CoNi2Ag (R-3m) by EAM (force field) (remark: without LO-TO splitting) => top zone-centre optical mode 282 cm⁻¹
BaPd2Cu3 (P6/mmm), on the lattice of BaNi2Cu3 by HSE => theoretical E_gap 0.00 eV